First-principles data

With LAK, we obtain for TaAl2 (Cmmm) a calculated band gap of 0.0 eV.

Calculations on Ba2AlBiO6 (Fm-3m) with HSEsol yield a calculated band gap of 1.7 eV.